First-principles data

Compound & Space group & Case & Method & Remark & Result \\
\hline
bare monoclinic HfO2(001) & - & F atom (bonded to Si, and to Hf of the surface; F-Si 1.71 Å, F-surface Hf 2.20 Å) of intact adsorbed SiF4, coverage 0.95 per nm² & r2SCAN on r2SCAN+rVV10 geometries & the surface is metastable, as it has a lower form; at best metastable, as a reacted form is lower; a bond of the surface opens & ground-state q$_{Bader}$(F) -0.83 e; net Bader charge of the core-ionized fluorine atom, core-hole charge included -0.05 e; screening electrons gained by the adsorbate with the core hole (Bader count, which overstates charge transfer) 0.17 \\
hexagonal La$_{2}$O$_{3}$ & P$\bar{3}$m1, No. 164 & strontium-on-lanthanum substitution neighboring a fluorine-on-oxygen substitution, charge 0, on the O site with 6 La at 2.73 Å, atom: F with 5 La at 2.78 to 2.83 Å, 1 Sr at 2.80 Å and 6 O at 3.06 to 3.15 Å, part of the defect & r2SCAN & - & F Bader charge q (ground state) -0.86 e \\